crystal  case  functional  remark  result
reaction Ni(tmeda)Cl2(g) + 1/3 (CH3)2NNH2(g) → Ni(s) + tmeda(g) + 2/3 HCN(g) + 2 HCl(g)  tmeda: tetramethylethylenediamine  ωB97M(2) with measured sublimation enthalpies  the same calculation in ωB97M-V missed its lab check  reaction enthalpy at 298 K 2.12 eV
the gas-phase protolysis ZrH2F2 + H2 → ZrH3F + HF  -  collision-limit rate theory on ωB97M-V//ωB97X-D3(BJ)  this method missed its lab check on rates; no saddle was found, and the real rate may be far lower  log10 of an upper bound on the reaction probability per collision (100 °C, high-pressure limit) -31.7; log10 of an upper bound on the reaction probability per collision (200 °C, high-pressure limit) -25.0; log10 of an upper bound on the reaction probability per collision (300 °C, high-pressure limit) -20.6; log10 of an upper bound on the reaction probability per collision (400 °C, high-pressure limit) -17.5